First-principles data

- O interstitial in amorphous Ga-Zn-O (Ga:Zn = 5:1), charge -2, as an oxide ion, with O bonded to Ga at 1.98 Å, Ga at 2.00 Å, Zn at 2.01 Å: r2SCAN (remark: a learned potential made the glass) highest harmonic wavenumber of the defect's atoms, with the host held 511 cm-1, Bader charge of that O -1.32 e